Calculations on Fe$_{17}$Mn$_{12}$ (space group No. 217) with r2SCAN+DMFT at 600 K with a fixed double counting, paramagnetic, with an assumed rate for phonons yield an electrical resistivity at 600 K from dynamical mean-field theory of 103 uOhm cm and a paramagnetic DMFT Seebeck coefficient at 600 K of -10 μV K⁻¹.

With r2SCAN+DMFT at 600 K with a fixed double counting, paramagnetic, with an assumed rate for phonons, we obtain for Co$_{5}$Sc$_{6}$ (space group No. 71) (remark: with mostly assumed scattering) an electrical resistivity at 600 K from dynamical mean-field theory of 56 uOhm cm and a DMFT Seebeck coefficient at 600 K of -9.4 μV K⁻¹.

With r2SCAN+DMFT at 600 K with a fixed double counting, paramagnetic, with an assumed rate for phonons, we obtain for FeB (space group No. 63) an electrical resistivity at 600 K from dynamical mean-field theory of 97 uOhm cm.

Calculations on Co$_{2}$Ge (space group No. 62) with r2SCAN+DMFT at 600 K with a fixed double counting, paramagnetic, with an assumed rate for phonons (remark: with mostly assumed scattering) yield an electrical resistivity at 600 K from dynamical mean-field theory of 106 uOhm cm.